formula & space group & case & functional & result \\
\hline
Hf6RhPb2 & P-62m & +2% uniaxial strain along [0001] & GGA-PBEsol & DOS within ~0.2 eV of E$_{F}$ 0.863 states/eV per atom; uniaxial stress (tension positive) 1.581 GPa \\
Ni$_{5}$Au & #123 & - & revTPSS & DOS within ~0.2 eV of E$_{F}$ 1.429 states/eV per atom; spin polarisation near the Fermi level -74.21 %; largest atomic spin magnetic moment 0.674 μ_B \\